boron monoselenide (BSe), ultrathin sheet, bilayer, 180° twist, Se on top of Se; HISS; theoretical band gap: 3.81 eV
α-platinic oxide (space group No. 164); DFT-HSE06 (remark: doubtful: it includes the strain energy of another functional's geometry); energy of formation: -0.46 eV/atom; vs expt.: PtO2 (phase not stated): formation enthalpy = -133.3 kJ/mol
Ir2CoNi (space group No. 119); DFT-PBEsol; volume: 12.2 Å³/atom
W2IrPt (space group No. 25), superlattice with a 1 + 1 repeat; DFT (LDA); density of states within about 0.4 eV of the Fermi level: 0.552 states/eV per atom